Simulation summary

Compound & Symmetry & Case & Method & Remark & Defect formation energy [eV] \\
\hline
K2CdPbO4 & No. 10 & neutral potassium vacancy (VK) (site 2 of 2), 32-site supercell, all Δμ = 0 relative to the elemental phases & MACE-MPA-0 (machine-learned potential) & - & 2.3 \\
Cs2AgCuO4 & No. 38 & neutral copper vacancy (VCu), 32-site supercell, all Δμ = 0 relative to the elemental phases & HSE06 & doubtful: it includes the strain energy of another functional's geometry & 5.2 \\
Sr2PdCu4Sb3 & No. 115 & neutral argon interstitial (Ar_{i}), 30-site supercell, all Δμ = 0 relative to the elemental phases & PBEsol & - & 4.1 \\
Ba2TiRuO6 & P4/mmm & neutral Ru-on-Ti antisite, 40-atom cell, from the pure elements & SevenNet-l3i5 (machine-learned potential) & - & 6.8 \\
Y6GaAs2Se3 & No. 12 & neutral gallium antisite on the selenium site (GaSe) (site 1 of 2), 36-site supercell, all Δμ = 0 relative to the elemental phases & PBEsol & doubtful: it relaxed to a cell whose proportions differ from the given one's by over 8% & 3.0 \\
MgCd2Zn3Te6 & No. 25 & neutral zinc vacancy (VZn) (site 2 of 3), 24-site supercell, all Δμ = 0 relative to the elemental phases & r2SCAN & - & 2.8 \\
Ga2AlP2As & P3m1 & neutral Al vacancy (next to 1 As and 3 P), 36-atom cell, from the pure elements & r2SCAN & - & 5.1 \\
K2AcBiSe4 & No. 10 & neutral bismuth vacancy (VBi), 32-site supercell, all Δμ = 0 relative to the elemental phases & r2SCAN+D3(BJ)-ATM & doubtful: it includes the strain energy of another functional's geometry & 5.1 \\